| formula | symmetry | functional | net spin moment [μB/atom] |
|---|---|---|---|
| monoclinic Sr9Ti6O20(O2) | P2/m, no. 10 | r2SCAN+U | 0.0 |
| triclinic LiHg10MoSe4S8 | P1, no. 1 | r2SCAN+rVV10 | 0.0 |